Relaxed structures from a DFT study of OOH adsorbed on Ru(0001) precovered with 2.9 CH2CHCH2 per nm²

They can include metastable forms and reference structures, such as a clean host or a free molecule. Learned potentials proposed many of the starting structures, and made any amorphous part.

A slab (C9H16O2Ru64), relaxed in rev-vdW-DF2 with the first 32 atoms held:
91
Lattice="10.8425 0 0 -5.4212 9.3898 0 0 0 22.5" pbc="T T F"
Ru 0 1.565 6
Ru 2.711 1.565 6
Ru 5.421 1.565 6
Ru 8.132 1.565 6
Ru -1.355 3.912 6
Ru 1.355 3.912 6
Ru 4.066 3.912 6
Ru 6.777 3.912 6
Ru -2.711 6.26 6
Ru 0 6.26 6
Ru 2.711 6.26 6
Ru 5.421 6.26 6
Ru -4.066 8.607 6
Ru -1.355 8.607 6
Ru 1.355 8.607 6
Ru 4.066 8.607 6
Ru 1.355 0.783 8.138
Ru 4.066 0.783 8.138
Ru 6.777 0.783 8.138
Ru 9.487 0.783 8.138
Ru 0 3.13 8.138
Ru 2.711 3.13 8.138
Ru 5.421 3.13 8.138
Ru 8.132 3.13 8.138
Ru -1.355 5.477 8.138
Ru 1.355 5.477 8.138
Ru 4.066 5.477 8.138
Ru 6.777 5.477 8.138
Ru -2.711 7.825 8.138
Ru 0 7.825 8.138
Ru 2.711 7.825 8.138
Ru 5.421 7.825 8.138
Ru -0.007 1.572 10.267
Ru 2.722 1.558 10.263
Ru 5.427 1.562 10.263
Ru 8.139 1.561 10.258
Ru -1.337 3.906 10.265
Ru 1.364 3.913 10.281
Ru 4.083 3.916 10.261
Ru 6.776 3.908 10.263
Ru -2.711 6.255 10.268
Ru 0.017 6.254 10.299
Ru 2.715 6.25 10.255
Ru 5.427 6.253 10.251
Ru -4.062 8.605 10.258
Ru -1.342 8.604 10.263
Ru 1.346 8.595 10.261
Ru 4.086 8.597 10.268
Ru 1.326 0.809 12.326
Ru 6.841 0.755 12.342
Ru 0.016 3.12 12.316
Ru 2.718 3.122 12.293
Ru 5.437 3.119 12.309
Ru -1.386 5.498 12.328
Ru 5.455 7.806 12.305
Ru 2.736 7.895 12.324
Ru 9.459 0.704 12.353
Ru 4.072 0.827 12.356
Ru 8.18 3.104 12.397
Ru 1.382 5.436 12.377
Ru 4.103 5.464 12.371
Ru 6.841 5.464 12.362
Ru -2.726 7.842 12.353
Ru 0.008 7.814 12.396
O 2.659 9.349 13.779
C 2.663 0.247 14.277
H 1.668 0.802 14.304
C -2.923 5.134 14.262
H -1.87 5.521 14.408
O 0.167 7.866 14.37
C 3.812 1.075 14.505
C 8.981 2.858 14.479
C 7.836 3.696 14.506
C 1.522 5.099 14.536
C 4.07 5.287 14.544
C 2.746 5.843 14.514
C -2.855 8.214 14.48
H -0.879 3.334 14.636
H 0.948 8.417 14.592
H 2.664 6.921 14.692
H 3.602 2.113 14.79
H 1.601 4.043 14.832
H -3.835 7.881 14.843
H 8.899 1.841 14.865
H 6.896 3.294 14.903
H 4.16 4.248 14.883
H 0.657 5.631 14.943
H 7.27 5.779 14.87
H 4.661 0.619 15.022
H 4.847 5.939 14.955
H -1.992 7.748 14.969

A slab (C9H16O2Ru64), relaxed in rev-vdW-DF2 with the first 32 atoms held:
91
Lattice="10.8425 0 0 -5.4212 9.3898 0 0 0 22.5" pbc="T T F"
Ru 0 1.565 6
Ru 2.711 1.565 6
Ru 5.421 1.565 6
Ru 8.132 1.565 6
Ru -1.355 3.912 6
Ru 1.355 3.912 6
Ru 4.066 3.912 6
Ru 6.777 3.912 6
Ru -2.711 6.26 6
Ru 0 6.26 6
Ru 2.711 6.26 6
Ru 5.421 6.26 6
Ru -4.066 8.607 6
Ru -1.355 8.607 6
Ru 1.355 8.607 6
Ru 4.066 8.607 6
Ru 1.355 0.783 8.138
Ru 4.066 0.783 8.138
Ru 6.777 0.783 8.138
Ru 9.487 0.783 8.138
Ru 0 3.13 8.138
Ru 2.711 3.13 8.138
Ru 5.421 3.13 8.138
Ru 8.132 3.13 8.138
Ru -1.355 5.477 8.138
Ru 1.355 5.477 8.138
Ru 4.066 5.477 8.138
Ru 6.777 5.477 8.138
Ru -2.711 7.825 8.138
Ru 0 7.825 8.138
Ru 2.711 7.825 8.138
Ru 5.421 7.825 8.138
Ru 0.016 1.554 10.235
Ru 1.357 8.607 10.231
Ru 2.702 1.574 10.257
Ru 5.443 1.567 10.26
Ru 8.127 1.562 10.285
Ru -1.35 3.901 10.261
Ru 1.362 3.899 10.259
Ru 4.073 3.896 10.275
Ru 6.788 3.907 10.296
Ru -2.711 6.235 10.263
Ru -0.002 6.26 10.272
Ru 2.712 6.276 10.281
Ru 5.426 6.253 10.257
Ru -4.054 8.621 10.276
Ru -1.34 8.579 10.265
Ru 4.059 8.614 10.277
Ru 4.024 0.725 12.32
Ru 9.567 0.796 12.305
Ru 0.025 3.107 12.319
Ru 1.355 5.421 12.298
Ru 4.019 5.498 12.31
Ru 6.762 5.482 12.326
Ru -2.66 7.792 12.294
Ru 1.394 0.779 12.397
Ru 6.769 0.812 12.367
Ru 5.418 3.092 12.355
Ru 8.127 3.095 12.396
Ru -1.328 5.48 12.386
Ru -0.023 7.797 12.37
Ru 5.473 7.832 12.375
Ru 2.726 3.174 12.454
Ru 2.786 7.759 12.459
O 1.33 8.636 13.599
C 2.814 0.839 14
H 4.912 2.623 14.339
C 3.898 3.123 14.319
C 3.685 6.955 14.307
C 6.225 7.046 14.301
H -0.488 3.302 14.444
C -1.44 3.886 14.394
H 3.848 5.844 14.38
H 6.244 5.933 14.43
C 2.781 2.219 14.469
C -1.309 5.314 14.544
C 4.947 7.681 14.492
C 8.195 3.131 14.57
H 2.601 0.055 14.748
H -3.741 7.527 14.751
H 8.296 2.1 14.922
H 3.878 4.021 14.942
H -0.337 5.669 14.904
H 7.345 3.656 15.02
H -2.153 5.824 15.022
H 2.865 7.194 15
H 4.915 8.647 15.005
H 6.194 0.09 15.216
H 1.994 2.524 15.174
H 4.852 0.631 15.703
O 5.803 0.666 15.907

A slab (C9H16O2Ru64), relaxed in rev-vdW-DF2 with the first 32 atoms held:
91
Lattice="10.8425 0 0 -5.4212 9.3898 0 0 0 22.5" pbc="T T F"
Ru 0 1.565 6
Ru 2.711 1.565 6
Ru 5.421 1.565 6
Ru 8.132 1.565 6
Ru -1.355 3.912 6
Ru 1.355 3.912 6
Ru 4.066 3.912 6
Ru 6.777 3.912 6
Ru -2.711 6.26 6
Ru 0 6.26 6
Ru 2.711 6.26 6
Ru 5.421 6.26 6
Ru -4.066 8.607 6
Ru -1.355 8.607 6
Ru 1.355 8.607 6
Ru 4.066 8.607 6
Ru 1.355 0.783 8.138
Ru 4.066 0.783 8.138
Ru 6.777 0.783 8.138
Ru 9.487 0.783 8.138
Ru 0 3.13 8.138
Ru 2.711 3.13 8.138
Ru 5.421 3.13 8.138
Ru 8.132 3.13 8.138
Ru -1.355 5.477 8.138
Ru 1.355 5.477 8.138
Ru 4.066 5.477 8.138
Ru 6.777 5.477 8.138
Ru -2.711 7.825 8.138
Ru 0 7.825 8.138
Ru 2.711 7.825 8.138
Ru 5.421 7.825 8.138
Ru -1.333 3.92 10.244
Ru 8.136 1.549 10.257
Ru -0.002 1.567 10.275
Ru 2.721 1.563 10.268
Ru 5.439 1.56 10.276
Ru 1.364 3.919 10.284
Ru 4.08 3.905 10.276
Ru 6.772 3.911 10.267
Ru -2.714 6.253 10.275
Ru 0.015 6.267 10.283
Ru 2.712 6.265 10.263
Ru 5.444 6.253 10.257
Ru -4.059 8.603 10.258
Ru -1.349 8.607 10.262
Ru 1.357 8.61 10.255
Ru 4.067 8.601 10.288
Ru 1.335 0.785 12.33
Ru 9.514 0.752 12.319
Ru 0.012 3.115 12.323
Ru 2.706 3.135 12.31
Ru 5.424 3.144 12.317
Ru 8.156 3.091 12.334
Ru -1.383 5.513 12.325
Ru 4.099 5.471 12.349
Ru 0.006 7.82 12.309
Ru 5.447 7.825 12.297
Ru 6.805 0.722 12.397
Ru 4.051 0.838 12.366
Ru 1.34 5.465 12.434
Ru 6.837 5.451 12.39
Ru -2.696 7.838 12.37
Ru 2.776 7.763 12.36
C -1.54 2.689 14.222
C -2.737 4.929 14.229
C 3.367 6.785 14.234
C 2.647 0.222 14.288
H 1.584 0.63 14.319
O 6.54 0.564 14.33
H 3.997 5.839 14.342
H -0.555 3.209 14.37
C 8.12 3.485 14.45
H -1.736 5.427 14.396
C 3.672 1.202 14.483
C 1.948 6.526 14.458
C -2.672 8.187 14.507
C 1.41 5.206 14.592
H 9.291 1.682 14.663
H 3.323 2.221 14.709
H 7.362 5.503 14.807
H 1.341 7.376 14.79
H 3.838 7.577 14.828
H 2.104 4.404 14.87
H -3.572 7.716 14.92
H 4.59 0.915 15.006
H 7.27 3.015 14.952
H -1.742 7.848 14.986
H 0.429 5.123 15.068
O 7.745 0.171 15.209
H 7.334 0.346 16.08

A slab (C9H16O2Ru64), relaxed in rev-vdW-DF2 with the first 32 atoms held:
91
Lattice="10.8425 0 0 -5.4212 9.3898 0 0 0 22.5" pbc="T T F"
Ru 0 1.565 6
Ru 2.711 1.565 6
Ru 5.421 1.565 6
Ru 8.132 1.565 6
Ru -1.355 3.912 6
Ru 1.355 3.912 6
Ru 4.066 3.912 6
Ru 6.777 3.912 6
Ru -2.711 6.26 6
Ru 0 6.26 6
Ru 2.711 6.26 6
Ru 5.421 6.26 6
Ru -4.066 8.607 6
Ru -1.355 8.607 6
Ru 1.355 8.607 6
Ru 4.066 8.607 6
Ru 1.355 0.783 8.138
Ru 4.066 0.783 8.138
Ru 6.777 0.783 8.138
Ru 9.487 0.783 8.138
Ru 0 3.13 8.138
Ru 2.711 3.13 8.138
Ru 5.421 3.13 8.138
Ru 8.132 3.13 8.138
Ru -1.355 5.477 8.138
Ru 1.355 5.477 8.138
Ru 4.066 5.477 8.138
Ru 6.777 5.477 8.138
Ru -2.711 7.825 8.138
Ru 0 7.825 8.138
Ru 2.711 7.825 8.138
Ru 5.421 7.825 8.138
Ru -1.344 3.911 10.24
Ru -4.066 8.581 10.248
Ru 1.362 8.592 10.248
Ru 0.001 1.575 10.294
Ru 2.727 1.56 10.26
Ru 5.422 1.557 10.266
Ru 8.142 1.562 10.281
Ru 1.352 3.89 10.284
Ru 4.077 3.909 10.264
Ru 6.781 3.911 10.283
Ru -2.7 6.23 10.26
Ru 0.006 6.241 10.269
Ru 5.42 6.239 10.252
Ru 2.714 6.253 10.258
Ru -1.354 8.61 10.268
Ru 4.074 8.596 10.277
Ru 4.046 0.746 12.344
Ru 9.524 0.714 12.307
Ru 6.753 0.822 12.338
Ru 5.477 3.072 12.344
Ru 2.702 3.156 12.324
Ru -1.367 5.49 12.3
Ru 4.076 5.452 12.327
Ru -2.677 7.793 12.285
Ru -0.01 7.848 12.315
Ru 5.408 7.805 12.324
Ru 1.37 0.717 12.384
Ru 1.359 5.49 12.353
Ru 2.7 7.855 12.376
Ru 0.049 3.094 12.486
Ru 8.116 3.051 12.46
Ru 6.792 5.513 12.498
O 6.716 2.288 13.77
O -1.397 3.223 14.086
C 2.623 0.442 14.238
C 1.459 2.688 14.221
C 5.369 6.146 14.199
H 2.536 3.104 14.27
C 1.326 7.253 14.29
H 0.337 7.809 14.32
H 3.609 0.992 14.352
C 1.45 1.249 14.481
H 4.373 5.713 14.467
C 1.237 5.823 14.481
C -3.021 5.904 14.47
H 5.404 7.229 14.48
C 2.481 8.068 14.537
H 9.354 2.415 14.633
C 6.511 5.335 14.581
H -2.904 6.968 14.706
H -2.181 5.28 14.796
H 0.267 5.458 14.839
H -2.76 8.869 14.756
H 2.29 9.108 14.818
H 0.894 3.314 14.922
H 6.365 4.317 14.953
H 2.085 5.361 15.006
H 0.651 0.832 15.104
H 3.303 7.603 15.092
